When an O atom (in C4H10AlO; bonded to C and Al; accepting an H bond from N) of the adsorbed product of the step N-H* + AlMe2(OiPr) → N-AlMe(OiPr)* + CH4 on (101) surface of α-cristobalite SiO₂ with NH₂ at a coverage of 4.9 nm⁻² (coverage 0.61 × 10¹⁴ cm⁻²) is calculated with PBEsol ΔSCF on r2SCAN+rVV10 geometries (remark: its lab check passed, but had no case like this; one of several forms of this termination; the surface is metastable, as it has a lower form; the product may have lower forms), the core-level O 1s binding energy (from the vacuum level of the adsorbate-free surface, calibrated to one measured line) is 535.17 eV and the core-level O 1s binding-energy shift (relative to the substrate's own line) is -1.18 eV.
We ran PBEsol ΔSCF on r2SCAN geometries on an O atom (bonded to 1 W at 2.00 Å and 2 Zr at 2.09 to 2.12 Å; 3.4 Å from the defect's centre; 2.1 Å into the orthorhombic Hf0.5Zr0.5O2 from the electrode's outer plane that the polarization points towards) at C on O's site (in the electrode's outer plane that the polarization points towards) in a stack of W(001)/Hf₀.₅Zr₀.₅O₂ (orthorhombic)/W(001) + 6.0 O/nm² (remark: atoms' shifts narrowly missed their lab check; one small model of the interface; the stack has a lower, rebuilt form; atoms move off their sites; the oxide's binding energies are probably too high) and found that its core-level O 1s binding energy (from the Fermi level, calibrated to one measured line) is 530.87 eV.